First-principles data

Zn₂HgMgTe₄ (P-4m2) / HSE06 / lowest optical phonon frequency at Γ (imaginary shown as negative): 30.26 1/cm
chalcopyrite magnesium germanium diphosphide / LDA (remark: doubtful: it includes the strain energy of another functional's geometry) / formation energy from the elements: -0.31 eV/atom
BiLaRb₂Te₄ (P2/m) / PBEsol / formation energy from the elements: -1.01 eV/atom
CuPtAg (P4/nmm), on the lattice of CoPtCu / r2SCAN / computed energy gap: 0.00 eV
BaMnGa2Ge (P4/mmm), +2.4% biaxial strain in the (100) plane / HSE06 / lowest optical phonon frequency at Γ (imaginary shown as negative): 101.1 1/cm
Ti₂ScMgN (P4/mmm) / HSE06 / lowest optical phonon frequency at Γ (imaginary shown as negative): 234.9 1/cm
In₂Pd (R-3m) / PBEsol / crystal density: 9.194 g cm⁻³ / mean NN distance: 2.756 angstrom / length of lattice vector a: 3.260 angstrom / unit-cell parameter c: 19.78 angstrom / ⟨dNN⟩ (Pd site, 12-fold coordination): 3.008 angstrom
Zn₂AuZr (Fm-3m) / PBEsol / K0: 136 GPa
3R-molybdenum(IV) sulfide, +2.4% shear strain between [1-100] and [0001] / GFN1-xTB (tight binding) (remark: doubtful: it relaxed to a cell whose proportions differ from the given one's by over 8%) / lowest optical phonon frequency at Γ (imaginary shown as negative): 239.8 1/cm
ZnMgSi₂P₄ (I-4) / HSE06 / length of lattice vector a: 5.540 angstrom / unit-cell parameter c: 10.41 angstrom / crystal density: 2.803 g cm⁻³ / mean NN distance: 2.303 angstrom / avg. distance from P to its 4 NNs: 2.356 angstrom
ZnAu₂Zr (Fm-3m) / PBEsol / computed energy gap: 0.00 eV
CdBe₅Te₆ (P31m) / r2SCAN+D3(BJ)-ATM+SOC / hole conductivity effective mass (directional harmonic mean): 0.309 m0